DFT results

CaCuSi in P6<sub>3</sub>/mmc, #194; r2SCAN meta-GGA; shear modulus G 33 GPa; elastic modulus (E) 86 GPa